[LAK on r²SCAN geometries] amorphous InGaZnO4 of low density (4.75 g/cm³), O atom (neighbours Ga at 1.86 Å (which has 4 O), In at 2.15 Å (5 O), In at 2.30 Å (5 O), In at 2.30 Å (4 O); 3.57 Å from the defect) at an O vacancy holding one H (charge 0; as H on metal; the missing O was bonded to 1 In, 1 Ga and 1 Zn; nearest metals Zn at 1.7 Å, Ga at 1.9 Å, In at 2.8 Å, Ga at 3.2 Å and Zn at 3.7 Å) (remark: not checked against measurements; a learned potential made the glass; it may ionize in a larger cell; this form is never the stable one in HSE06): contact hyperfine parameter for O-17 = -74.9 MHz, ¹⁷O HFC tensor principal value of least magnitude = -67.8 MHz, ¹⁷O HFC tensor principal value of intermediate magnitude = -68.1 MHz, principal ¹⁷O hyperfine coupling constant of largest magnitude = -88.8 MHz
[r²SCAN] Σ33 (554)[1-10] symmetric tilt grain boundary in bcc Nb (remark: this method missed its lab check): specific grain boundary energy = 1.257 J/m2, excess volume per unit interface area = 0.10 angstrom